DFT results

TiV₂Mo(110) slab [#225], film 4.3 angstroms in thickness
functional: r2SCAN
mean density of states in a window of roughly ±0.2 eV centred on E_F: 1.529 states/eV per atom

Ti₂TaMo₂(0001) slab [#166], film 4.6 angstroms in thickness
functional: HISS+SOC
mean density of states in a window of roughly ±0.2 eV centred on E_F: 0.865 states/eV per atom

Pd8Cu2In [C2/m], (100) surface, 13.2 Å film
functional: PBEsol
remark: doubtful
mean density of states in a window of roughly ±0.2 eV centred on E_F: 0.948 states/eV per atom

Pd₅BiSe₂ [#139], two-dimensional (2D) nanosheet, number of layers: 2
functional: r²SCAN-L
remark: doubtful
mean density of states in a window of roughly ±0.2 eV centred on E_F: 0.583 states/eV per atom

Zr₂S₃(112̄0) slab [#148], film 9.2 angstroms in thickness
functional: HISS
mean density of states in a window of roughly ±0.2 eV centred on E_F: 0.242 states/eV per atom

PrFeSi(100) slab [#129], film 4.0 angstroms in thickness
functional: PBEsol
remark: doubtful
mean density of states in a window of roughly ±0.2 eV centred on E_F: 1.995 states/eV per atom
near-E_F spin polarization: 92.94 %
maximum site-projected spin moment: 1.629 μ_B

MgPd6Ga8, (10-11) film, about 12 Å thick (on the ordered crystal's own axes), with Sn for the outermost Ga
functional: HSEsol
mean density of states in a window of roughly ±0.2 eV centred on E_F: 0.287 states/eV per atom

Ca2Rh2Sb [C2/c], (010) surface, 11.3 Å film
functional: PBEsol
mean density of states in a window of roughly ±0.2 eV centred on E_F: 0.427 states/eV per atom

UIr₂Si₂(100) slab [#129], film 8.1 angstroms in thickness
functional: rVV10
remark: not the ground state
mean density of states in a window of roughly ±0.2 eV centred on E_F: 1.083 states/eV per atom
near-E_F spin polarization: 43.35 %
maximum site-projected spin moment: 1.775 μ_B

YbIn₃ [#221]
functional: WC
mean density of states in a window of roughly ±0.2 eV centred on E_F: 0.579 states/eV per atom
avg. Fermi velocity v_F: 6.162 10⁵ m/s

TaWMo₂, thin (010)-oriented layer, approximately 9 Å thick, indexed in the ordered unit cell, with Ru on the outermost Mo sites
functional: LDA
mean density of states in a window of roughly ±0.2 eV centred on E_F: 0.980 states/eV per atom

ordered CoIn₀.₂Al₀.₈(110) slab [#123], film 6.0 angstroms in thickness
functional: LDA
mean density of states in a window of roughly ±0.2 eV centred on E_F: 1.019 states/eV per atom

Sr₂TcO₄(001) slab [#139], film 12.8 angstroms in thickness
functional: PBEsol
mean density of states in a window of roughly ±0.2 eV centred on E_F: 0.336 states/eV per atom

NiCu₂ [#164]
functional: LDA
mean density of states in a window of roughly ±0.2 eV centred on E_F: 0.586 states/eV per atom
avg. Fermi velocity v_F: 4.812 10⁵ m/s

TiPd₄Al₃(112̄0) slab [#166], film 4.3 angstroms in thickness
functional: r2SCAN
mean density of states in a window of roughly ±0.2 eV centred on E_F: 0.690 states/eV per atom

Zr₄Ru(110) slab [#87], film 11.0 angstroms in thickness
functional: HSEsol
mean density of states in a window of roughly ±0.2 eV centred on E_F: 0.735 states/eV per atom